Simulation summary

Calculations on the (010) surface of La2NiN in Cmcm with PET-MAD yield a non-dissociative CH4 adsorption energy for structures optimised and evaluated with a machine-learning interatomic potential of -0.36 eV.